Calculated properties

C2/m Ca$_{3}$V$_{2}$O$_{8}$ (100)/P3$_{2}$21 SiO$_{2}$ (10-10) heterojunction / r²SCAN+rVV10 with HSE06 band edges / VBO (Ca$_{3}$V$_{2}$O$_{8}$ − SiO$_{2}$): 1.19 eV / CBO (Ca$_{3}$V$_{2}$O$_{8}$ − SiO$_{2}$): -1.68 eV